First-principles data

* amorphous SiO2 with 4.1 OH per nm², surface O atom (bonded to Si, and to Zr of the adsorbate; 0.4 Å below the adsorbate-free surface's top heavy atom) beside reacted Zr(NEtMe)4 (turned into C12H34N4Zr (with H2 from the slab, on O)), coverage 0.69 per nm²: r2SCAN ΔSCF on r2SCAN+rVV10 geometries (remark: its lab check passed, but had no case like this; one small patch, and a learned potential made the glass; the surface is metastable, as it has a lower form; other products may be lower) O 1s BE (vs. E_vac of the adsorbate-free surface, one-point calibration to experiment) 536.85 eV, ΔE_B(O 1s) relative to the substrate line -1.36 eV, initial-state term of ΔE_B(O 1s) relative to the substrate line -0.53 eV, final-state contribution to the O 1s core-level shift relative to the substrate peak -0.83 eV
* hydroxylated monoclinic HfO2(-111), with 2.3 terminal OH and 2.3 bridging OH per nm², O atom (bonded to C, and to Hf of the surface; O-C 1.17 Å, O-surface Hf 2.52 Å; one of 2 alike) of intact adsorbed Mo(CO)6, coverage 0.76 per nm²: PBEsol ΔSCF on r2SCAN+rVV10 geometries (remark: its lab check passed, but had no case like this; a bond of the surface opens) O 1s BE (vs. E_vac of the adsorbate-free surface, one-point calibration to experiment) 538.17 eV, ΔE_B(O 1s) relative to the substrate line 2.83 eV